When interstitial H in Ru$_{3}$Ir$_{2}$ZnSi$_{4}$ [P4/mmm, tetragonal] is calculated with r2SCAN meta-GGA, the total magnetic moment of the cell with one extra H atom relative to the pristine cell is 0.00 μB.

When a NaY$_{7}$Ag$_{2}$Si$_{6}$As$_{4}$(110) slab [Cm, monoclinic] is calculated with r2SCAN meta-GGA, the surface energy per unit area is 1.00 J/m^2.

When a V$_{2}$C(10$\bar{1}$1) slab [P$\bar{3}$1m, trigonal] is calculated with r2SCAN meta-GGA, the E$_{vac}$ − E$_{F}$ is 3.17 eV.

We ran r2SCAN meta-GGA on NaTi$_{2}$SnB$_{3}$ [P$\bar{3}$m1, trigonal] and found that its B$_{0}$ is 102 GPa.

We ran r2SCAN meta-GGA on a neutral Ni vacancy in NbNiP [Pnma, orthorhombic] and found that its net moment change per monovacancy (ΔM$_{vac}$) is 0.00 μB.

We ran r2SCAN meta-GGA on a ScHfRu$_{2}$(211) slab [Fm$\bar{3}$m, cubic] and found that its surface energy per unit area is 2.55 J/m^2.

When CaMgMo$_{6}$S$_{8}$ [P$\bar{1}$, triclinic] is calculated with r2SCAN+rVV10, the formation energy is -1.08 eV per atom.

When Hf3SiO8 [P-43m] is calculated with r2SCAN meta-GGA, the atomic volume is 10.4 Å^3/atom.

We ran r2SCAN meta-GGA on Hg$_{3}$Bi [P4/mmm, tetragonal] and found that its net spin moment is 0.00 μB per atom.

When the (-111) surface of Ag23PbHgO4(PO4)7 [P1] is calculated with r2SCAN meta-GGA, the surface energy per unit area is 0.45 J/m^2.

We ran r2SCAN meta-GGA on TcSi$_{15}$N$_{32}$ [R$\bar{3}$, rhombohedral] and found that its density is 4.48 g/cm^3, its signed distance to the hull of all other phases (positive above) is 417 meV per atom and its cohesive energy is 5.31 eV per atom.

When MnFe5Al6 [Cmmm] is calculated with r2SCAN meta-GGA, the root mean square Fermi velocity is 3.40 10⁵ m/s, the ħω_p,a is 3.01 eV, the unscreened plasma frequency along b is 2.64 eV and the unscreened plasma frequency along c is 2.83 eV.